First-principles data

| formula | space group | theory | V/N [Å³ per atom] |
|---|---|---|---|
| hexagonal ordered YHf0.5Zr0.5Zn6 | No. 187 | GGA-PBEsol | 16.5 |
| CoNi3Cu3 | R3m | SevenNet-0 (machine-learned potential) | 11.2 |